Simulation summary

According to MS2, CdHg3Te2Se2 (C2, no. 5) (remark: doubtful: it includes the strain energy of another functional's geometry) has a ΔE_mix vs. I-42m CdHg3Se4 and I-42m CdHg3Te4 of 4.485 meV/atom.
At the HSE06 level, CdHg3TeSe3 (Cm, no. 8) (remark: doubtful: it includes the strain energy of another functional's geometry) shows a ΔE_mix vs. I-42m CdHg3Se4 and I-42m CdHg3Te4 of 6.622 meV/atom.